With r²SCAN, we obtain for B2 WMo in Pm-3m, cubic a magnetic moment per atom of 0.00 Bohr magnetons per atom.